First-principles data

The (11-20) surface of NiAs-type MgTe (space group P63/mmc) (8.4 Å film) was studied in HSE, where its surface energy equals 0.23 J/m^2.